DFT results

GGA-PBEsol predicts that a substitutional Ir impurity at the Pd site in Pd$_{2}$In$_{3}$ (P$\bar{3}$m1) (1 in 12) has a substitution energy of 0.79 eV. SevenNet-0 (machine-learned potential) predicts that a substitutional C impurity at the N site (site 1 of 3) in Zr$_{6}$N$_{5}$ (C2/m) (1 in 15) has a substitution energy of 1.36 eV. HSE gives a substitutional Ba impurity at the Sr site (site 1 of 2) in Sr$_{8}$Sb$_{5}$Te (I$\bar{4}$) (1 in 16) (remark: doubtful: it includes the strain energy of another functional's geometry) a substitution energy of -0.02 eV. GGA-PBEsol gives Ga substituting for Sn in ZrSnSe4 (I-4) (1 in 5) a substitution energy of 0.43 eV. r²SCAN gives a substitutional W impurity at the Au site in yuanjiangite (AuSn) (1 in 16) a substitution energy of 2.46 eV. HSE gives Sn substituting for Sb (site 2 of 3) in Al4B2As3Sb3 (Cm) (1 in 9) (remark: doubtful: it includes the strain energy of another functional's geometry) a substitution energy of 1.04 eV. r2SCAN+rVV10 predicts that Co substituting for Ni (4-fold site) in AuNi5Te8 (I-4m2) (1 in 10) has a substitution energy of 0.65 eV. PET-OMat-S (machine-learned potential) gives a substitutional Pt impurity at the Pd site (13-fold site) in La$_{2}$Rh$_{2}$Pd$_{4}$B (P4/mmm) (1 in 16) a substitution energy of -0.19 eV. HSE predicts that Zn substituting for Pt (4-fold site) in Pd3Pt2NiGe3 (Pm) (1 in 8) has a substitution energy of 1.08 eV. GGA-PBEsol predicts that a substitutional Ag impurity at the Pd site in CaPd$_{2}$Zn$_{2}$ (P4/mbm) (1 in 12) has a substitution energy of 1.11 eV. PET-OMat-S (machine-learned potential) predicts that Cd substituting for Tl in Li2TlI3 (P-4m2) (1 in 4) has a substitution energy of 1.52 eV. r²SCAN predicts that a substitutional Lu impurity at the Sc site (next to 4 As and 2 Se) in Sc$_{5}$As$_{2}$Se$_{2}$ (Cmce) (1 in 20) has a substitution energy of 0.42 eV. r2SCAN+SOC gives a substitutional As impurity at the S site (site 4 of 4) in CdZn$_{5}$S$_{4}$Te$_{2}$ (P3m1) (1 in 16) (remark: doubtful: it includes the strain energy of another functional's geometry) a substitution energy of 2.28 eV. r²SCAN predicts that Zn substituting for Al in CaMgPt2Al2 (P-3m1) (1 in 12) has a substitution energy of 0.58 eV. MACE-MPA-0 (machine-learned potential) gives a substitutional P impurity at the Te site in TaMo$_{3}$Se$_{7}$Te (P3m1) (1 in 4) (remark: doubtful: it includes the strain energy of another functional's geometry) a substitution energy of 0.23 eV. GGA-PBEsol gives a substitutional Zn impurity at the Al site (6-fold site) in Cu$_{2}$Al$_{3}$ (P$\bar{3}$m1) (1 in 18) a substitution energy of -0.12 eV. LDA gives a substitutional S impurity at the As site (site 1 of 3) in In$_{3}$Ga$_{2}$AlAs$_{6}$ (P1) (1 in 18) (remark: doubtful: it includes the strain energy of another functional's geometry) a substitution energy of -0.22 eV. GGA-PBEsol predicts that a substitutional Cd impurity at the Mn site in Mn$_{2}$Co$_{4}$AlGe (R$\bar{3}$m) (1 in 8) has a substitution energy of 1.81 eV. HSE predicts that a Sb dopant on a Co site (Sb(Co)) in Co1 F6 Ir1 (R-3) (1 in 4) (remark: doubtful: it includes the strain energy of another functional's geometry) has a substitution energy of 1.50 eV. vdW-DF2 predicts that a substitutional Al impurity at the B site in TaMo$_{2}$B$_{2}$ (P4/mbm) (1 in 12) (remark: doubtful: it includes the strain energy of another functional's geometry) has a substitution energy of 1.40 eV. GGA-PBEsol gives Sc substituting for Mo (5-fold site) in TlMo2O2Cl7 (P-1) (1 in 8) a substitution energy of -1.32 eV. SevenNet-0 (machine-learned potential) predicts that a substitutional Ru impurity at the Cr site in rock-salt CrN (Fm$\bar{3}$m) (1 in 16) (remark: not the ground state) has a substitution energy of 2.99 eV. MACE-MPA-0 (machine-learned potential) predicts that In substituting for Ti in NiAs-type TiSe (P63/mmc) (1 in 18) has a substitution energy of 2.80 eV. LDA predicts that a substitutional Hg impurity at the Al site (site 2 of 2) in Sc$_{2}$GaAl$_{2}$N$_{5}$ (R3m) (1 in 8) (remark: doubtful: it includes the strain energy of another functional's geometry) has a substitution energy of 7.70 eV. HSE gives a substitutional Pb impurity at the Al site in Sc$_{4}$Cu$_{2}$GaAl (R$\bar{3}$m) (1 in 4) a substitution energy of 0.03 eV. GGA-PBEsol gives a substitutional Si impurity at the As site (next to 4 In) in In$_{5}$Ga$_{2}$P$_{5}$As$_{2}$ (Imm2) (1 in 4) (remark: doubtful) a substitution energy of 1.33 eV. GGA-PBEsol gives Pb substituting for Al (site 3 of 3) in Au8Al3 (R-3c) (1 in 12) a substitution energy of 1.95 eV. r²SCAN predicts that a substitutional Cu impurity at the Pt site (site 2 of 3) in Ca$_{2}$MgPt$_{4}$Ge$_{3}$ (C222) (1 in 12) has a substitution energy of 0.93 eV. GGA-PBEsol predicts that a substitutional Nb impurity at the Al site in ZnAl$_{2}$O$_{4}$ spinel (Fd$\bar{3}$m) (1 in 8) has a substitution energy of 4.27 eV. GGA-PBEsol gives a substitutional Ru impurity at the Ta site in C15 TaCo$_{2}$ (Fd$\bar{3}$m) (1 in 8) a substitution energy of 0.34 eV. r²SCAN gives a substitutional Pb impurity at the In site in TlSe-type InGaTe$_{2}$ (I4/mcm) (1 in 8) a substitution energy of 0.23 eV. HSE gives a substitutional B impurity at the Ga site (site 2 of 2) in Ga$_{3}$AlP$_{2}$Sb$_{2}$ (Cmm2) (1 in 12) (remark: doubtful: it includes the strain energy of another functional's geometry) a substitution energy of 1.63 eV.